Simulation summary

interfacial Mo in the Ir(111)/bcc-Ta(110) coincidence-lattice supercell (areal solute density 1/0.77 nm⁻², commensurate 6:5 surface cells, θ = 19.5°, ε(Ta) = 0.8%, -1.3%) was studied in r²SCAN (remark: not checked against measurements; an idealized interface, with no sites tried inside the Ta; the conductor would break within itself first), where its free-surface segregation energy from a substitutional site in bulk Ir (negative if bound) (solute on the Ta fracture surface) equals 2.43 eV.